DFT results

With PBE, we obtain for Cu2AlN2I (#119) an atomic volume of 14 Å^3/atom. Calculations on CdHg4S5 (R3m) with MACE-MPA-0 (machine-learned potential) yield an atomic volume of 27 Å^3/atom.